DFT results

intermetallic LuCuSn (P63mc, hexagonal), ε_biax = +1.6% in the (10-10) plane | DFT (PBEsol) | volume: 20.3 Å³/atom
In6AlP7 (indium aluminum phosphide) (R3m, rhombohedral), in the unit cell of Ga6AlP7 | DFT (PBE) | calculated band gap: 0.99 eV
intermetallic IrPt (R-3m, rhombohedral) | r2SCAN meta-GGA | density of states within about 0.2 eV of the Fermi level: 1.264 states/eV per atom | mean Fermi velocity: 5.009 10⁵ m/s
CsKSnCl6 (cesium potassium tin chloride) (P4/nmm, tetragonal) | HSE06@PBE | calculated band gap: 3.85 eV
HfTa4NbC6 (hafnium tantalum niobium carbide) (P3m1, trigonal), +2.4% [11-20] uniaxial strain | DFT (PBE) | density of states within about 0.4 eV of the Fermi level: 0.306 states/eV per atom
Al2GaP2As (P3m1) | GW (G0W0@LDA) | calculated band gap: 1.47 eV
Cd2SSe (P3m1) | HSE06 hybrid DFT | calculated band gap: 1.76 eV
ordered Ge0.375Si0.625 (Pmm2, orthorhombic) | Tersoff (force field) | volume: 21.0 Å³/atom
K2ZrWO6 (potassium zirconium tungsten oxide) (P4/mmm, tetragonal), under an applied pressure of 12 GPa | r2SCAN meta-GGA | density of states within about 0.2 eV of the Fermi level: 0.093 states/eV per atom
BaCo3Ir4O12 (barium cobalt iridium oxide) (Im-3, cubic) | PBE+U | volume: 11.2 Å³/atom
intermetallic Ru2Pt (C2/c, monoclinic) | r2SCAN meta-GGA | density of states within about 0.2 eV of the Fermi level: 1.007 states/eV per atom
intermetallic W2Ni3Co3 (Amm2, orthorhombic), in the unit cell of W2Rh3Co3 | WC | net moment: 0.00 μB/atom
Rb4AgFeF8 (rubidium silver iron fluoride) (C2/m, monoclinic), -1% [010] uniaxial strain | DFT (PBEsol) (remark: not the ground state; doubtful) | shortest distance from Fe to its first shell of neighbours: 1.912 Å
Ge2SSe, sheet, -2.4% biaxial strain in its plane | DFT-LDA | calculated smallest direct gap: 1.278 eV
CdZnSeTe (Pm, monoclinic) | PET-MAD-S 1.6+D3(BJ) (machine-learned potential) | volume: 28.0 Å³/atom
MnBi2Te4 (manganese bismuth telluride), nanosheet, ε_biax = -0.8% in plane | DFT (PBEsol) | net moment: 0.71 μB/atom